First-principles data

| crystal | space group | method | result |
|---|---|---|---|
| YLi2Rb3F9 | No. 164 | r2SCAN meta-GGA | magnetization M 0.07 Bohr magnetons per atom |
| Ga2TeSeS | No. 9 | r2SCAN+rVV10 shifted to the HSE06 gap | refractive index at 589 nm in a direction 23° from the a axis 2.92; n_b(589 nm) 3.18; refractive index at 589 nm at 53° to the c axis 3.17 |